DFT results

At the PBEsol ΔSCF on r2SCAN+rVV10 geometries level, a C atom (in C3H9Al; bonded to 3 H and Al; C-Al 2.03 Å) of the adsorbed product of the step O-SiMe3* + Al2Me6 → O-Al2Me5* + SiMe4 (earlier: SiMe3(NMe2) binds at O-H and loses NMe2 as HNMe2) on SiO2(101) (α-cristobalite, single SiOH: 4.9 nm⁻²) (surface concentration Γ = 0.61 nm⁻²) (remark: its lab check passed, but had no case like this; the product may have lower forms) shows a core-level C 1s binding energy (from the vacuum level of the adsorbate-free surface, calibrated to one measured line) of 289.72 eV.